First-principles data

## non-crystalline InGaZnO4 formed by cooling at 3 kelvin per picosecond, Ga atom (neighbours O at 1.83, 1.84, 1.84 and 1.92 Å; nearest metal Zn at 3.16 Å; 2.75 Å from the defect) at interstitial H (charge 0; as H on metal; nearest metals Zn at 1.8 Å, Ga at 2.7 Å, Zn at 2.8 Å, Ga at 3.1 Å and Ga at 3.2 Å)
r2SCAN results
remark: a learned potential made the glass; this form is never the stable one in HSE06
net s spin on the atom (in its PAW sphere): -0.001 electrons
net p spin on the atom (in its PAW sphere): -0.002 electrons
net d spin on the atom (in its PAW sphere): 0.000 electrons